{"formula": "Ta2NbWC3", "sg": "R3m, No. 160", "xc": "PET-MAD-S 1.6 (machine-learned potential)", "bulk modulus [GPa]": 263}
{"formula": "RhNiCu2", "sg": "C2/m", "case": "(010) surface, 6.4 Å film", "xc": "HSE06", "net magnetic moment [μB/atom]": 0.4}
{"formula": "ScCd3InO6", "sg": "R3m, No. 160", "case": "Au atom occupying a Cd lattice site (Au_Cd) (site 2 of 3), 1 out of 12", "xc": "MACE-MPA-0 (machine-learned potential)", "substitution energy [eV]": 3.2}
{"formula": "coesite (silicon(IV) oxide)", "case": "vanadium atom occupying a Si lattice site (site 2 of 2), 1 out of 8", "xc": "r2SCAN", "net spin moment of the cell [μB]": 1, "largest spin moment on one atom [μB]": 0.790}
{"formula": "SrLaAuSTe2 (0 1 0)", "sg": "Cmcm, No. 63", "case": "21.6 Å thick layer", "xc": "TM", "ionization energy [eV]": 3.7}
{"formula": "TiTaRu2", "sg": "Cmmm, No. 65", "xc": "PBEsol+DMFT", "largest lasting moment of a d shell in the paramagnet [μB]": 0.107, "largest instantaneous moment of a d shell [μB]": 1.565}
{"formula": "MoCoGe4 (0 1 0)", "sg": "Pmc21, No. 26", "case": "16.1 Å thick layer", "xc": "HISS", "computed band gap [eV]": 0.0}
{"formula": "PbBi2Po4", "sg": "R-3m, No. 166", "case": "neutral native Bi interstitial (Bi_i), 28-atom supercell", "xc": "HSE06", "computed widest gap near the Fermi level [eV]": 0.238, "computed gap between filled and empty levels [eV]": 0.000}